DFT results

[r2SCAN on HSE06 geometries] InGaZnO4 [P2/m], Sn on Ga's site next to a vacancy of Ga, Ga and Zn ordered in rows, charge -1, spin 1/2, about C1 symmetry, nucleus: In with 6 O at 2.09 to 2.25 Å, 4.81 Å from the atom with the most spin (remark: this charge is never the stable one; the isotropic part lacks core polarization): A_iso(¹¹⁵In) = -28.0 MHz, ¹¹⁵In dipolar hyperfine coupling T (A∥ = A_iso + 2T) = 0.65 MHz
[DD-PBE0 on HSE06 geometries] bixbyite diindium trioxide [#206], Cr_In defect, charge +1, spin 1, on the In site with 6 O at a mean 2.19 Å, about C2 symmetry, nucleus: In with 6 O at 2.12 to 2.32 Å, 3.37 Å from the atom with the most spin, mean of 2 alike (remark: the isotropic part lacks core polarization): A_iso(¹¹⁵In) = 31.2 MHz, ¹¹⁵In dipolar hyperfine coupling T (A∥ = A_iso + 2T) = 1.11 MHz